Simulation summary

Q: What does harmonic transition-state theory on rev-vdW-DF2 give for Al(C2H5)2F(a) → Al(C2H5)F(a) + C2H5(a), CoAl(110), Al/Co termination (remark: this method missed its lab check on barriers)?
A: The log10 of the forward rate constant in s⁻¹ (200 °C) is 12.6, the log10 of the forward rate constant in s⁻¹ (300 °C) is 12.6, the log10 of the forward rate constant in s⁻¹ (400 °C) is 12.6, the log10 of the backward rate constant in s⁻¹ (300 °C, per site at unit coverages) is 8.3 and the log10 of the reaction probability per collision from the gas (300 °C) is 0.0.

Task: estimate the harmonic transition-state theory on r2SCAN+rVV10//rev-vdW-DF2 result for the splitting of adsorbed Ta(NH2)I into adsorbed Ta(NH2) and one iodine adatom on the nitrogen-terminated (10-11) plane of epsilon-phase TaN (remark: the same calculation in rev-vdW-DF2 missed its lab check on barriers).
Answer: log10 of the forward rate constant in s⁻¹ (200 °C) 10.7, log10 of the forward rate constant in s⁻¹ (300 °C) 11.0, log10 of the forward rate constant in s⁻¹ (400 °C) 11.3 and log10 of the backward rate constant in s⁻¹ (300 °C, per site at unit coverages) 11.2

Task: estimate the harmonic transition-state theory on r2SCAN+rVV10//rev-vdW-DF2 result for the elementary step TaCl4* + * → TaCl3* + Cl* on TaSi2(10-12) with Si termination (remark: the same calculation in rev-vdW-DF2 missed its lab check on barriers).
Answer: log10 of the forward rate constant in s⁻¹ (200 °C) 12.3, log10 of the forward rate constant in s⁻¹ (300 °C) 12.3 and log10 of the forward rate constant in s⁻¹ (400 °C) 12.3

Q: What does harmonic transition-state theory on optB88-vdW//rev-vdW-DF2 give for the dissociation of adsorbed CNH into adsorbed CN and H on Mo(111) (remark: the same calculation in rev-vdW-DF2 missed its lab check on barriers)?
A: The log10 of the forward rate constant in s⁻¹ (200 °C) is 4.5, the log10 of the forward rate constant in s⁻¹ (300 °C) is 6.0, the log10 of the forward rate constant in s⁻¹ (400 °C) is 7.1 and the log10 of the backward rate constant in s⁻¹ (300 °C, per site at unit coverages) is -0.6.